First-principles data

MoWS4 (space group Cm) | DFT-LDA | directionally averaged hole effective mass (harmonic mean) 0.668 m₀
monoclinic CdZnCa10O12 (space group C2/m) | revPBE+D3(BJ) (remark: doubtful) | directionally averaged hole effective mass (harmonic mean) 1.404 m₀
HfZrSe4 (space group P2/c) | r2SCAN+D3(BJ) | directionally averaged hole effective mass (harmonic mean) 0.544 m₀
monoclinic Sn2TiS6 (space group C2/m), free-standing 2D crystal, 2 layers | DFT-LDA | directionally averaged hole effective mass (harmonic mean) 0.321 m₀
orthorhombic Li6Cl4IBr (space group Cmmm) | DFT-LDA | directionally averaged hole effective mass (harmonic mean) 0.777 m₀ | Voigt–Reuss–Hill shear modulus 23.60 GPa | modulus of elasticity (Hill average) 57.66 GPa | maximum zone-centre phonon frequency ω_max of the modelled cell 422.2 cm^-1 | Poisson's ratio (Voigt–Reuss–Hill average) 0.221 | longitudinal sound velocity vl (polycrystalline) 4.687 km s⁻¹
monoclinic SnGe2SiO8 (space group P2) | LAK (remark: doubtful) | directionally averaged hole effective mass (harmonic mean) 2.078 m₀
monoclinic GaAlSc2Mg2O8 (space group Pm) | DFT-LDA (remark: doubtful) | directionally averaged hole effective mass (harmonic mean) 2.117 m₀
trigonal WSSe (space group P-3m1), free-standing 2D crystal, 1 layer | DFT (r2SCAN) (remark: doubtful) | directionally averaged hole effective mass (harmonic mean) 0.442 m₀
orthorhombic TaScN2O (space group Cmmm) | DFT (PBE) (remark: doubtful) | directionally averaged hole effective mass (harmonic mean) 0.668 m₀
cubic CdLi6Br8 (space group Fm-3m) | PBE+D3(BJ) (remark: doubtful) | directionally averaged hole effective mass (harmonic mean) 1.183 m₀
Si3GeSn2 (space group I-4m2) | DFT (PBE) (remark: doubtful: the gap is so narrow that the bands may be inverted) | directionally averaged hole effective mass (harmonic mean) 0.086 m₀
monoclinic Hf2S3Se (space group Cm) | PBE+D3(BJ) | directionally averaged hole effective mass (harmonic mean) 0.389 m₀